compound  space group  method  colour CIELAB (L*)  colour CIELAB (a*)  colour CIELAB (b*)  colour CIELAB (C*)
Nb2PtAu  I4/mmm, no. 139  r2SCAN  81  2  9  10
YPt7P2  I4/mmm, no. 139  r2SCAN  78  2  1  2
ScTaCr4  F-43m, no. 216  r2SCAN  85  -1  5  5
Ru2MnGe  Fm-3m  r2SCAN  78  -1  0.00  1
SrIn3  P63/mmc, no. 194  r2SCAN  87  0.00  6  6
ZrPd9Te2  P4/mmm, no. 123  r2SCAN  80  -3  2  4
TiNbRh2  P4/mmm  r2SCAN  80  2  4  5
Er3Cu4Ge4  Immm, no. 71  r2SCAN  73  4  -1  4
Sc4AuGaC2  P-6m2, no. 187  r2SCAN  78  -3  1  3
La2Pd12P7  P-3, no. 147  r2SCAN  73  4  6  7
LaYC  Pmmn, no. 59  r2SCAN+rVV10  70  1  -1  2
Ta2NbSi6  C222, no. 21  r2SCAN  76  -3  -3  4
CaMg2Rh2  P4/mbm, no. 127  r2SCAN  77  -2  2  3
Mo3Rh3Pd2  Immm, no. 71  r2SCAN  87  0.00  0.00  0.00
Mg3Co2P2  Cmcm, no. 63  r2SCAN  72  3  8  8
Hf2Cu5Zn5  Pmmm  r2SCAN  81  0.00  13  13
La2Zn2Al  C2/m, no. 12  r2SCAN  82  -1  1  2
ErPdZn  P-62m, no. 189  r2SCAN  78  8  6  10
La2PdGa3  Fmmm  r2SCAN  72  1  2  2
ThCr2Si2-type PrNi2As2  I4/mmm, no. 139  r2SCAN  74  6  9  11
LaMgPt  Pnma  r2SCAN  79  -2  8  8
PtZn4  Im-3m, no. 229  r2SCAN  85  -4  4  5
Ag12Au3Ga  P4/mmm, no. 123  r2SCAN  95  -2  7  7
Mg2RhZn6  P42/mnm  r2SCAN  85  2  4  5